Compound  Case  Method  Remark  Result
an O vacancy with added H near the interface of amorphous SiO2 on amorphous InGaZnO4 (model 2)  5.7 Å into the amorphous SiO2 from interface 1  r²SCAN  one site in one model; the passivant doesn't stay bonded at the defect; its depth differs with its charge; the same calculation in HSE06 missed its lab check  ε(+3/+1) − E_VBM, a-InGaZnO4 1.14 eV
V_O–2H complex near the interface of a-Al2O3 on a-InGaZnO4  1.5 Å into the amorphous InGaZnO4 from interface 1  HSE  one site in one model; the glass itself may hold the carrier; the passivant doesn't stay bonded at the defect; includes a wider rearrangement of the stack; this method missed its lab check  ε(+4/+2) − E_VBM, a-InGaZnO4 2.52 eV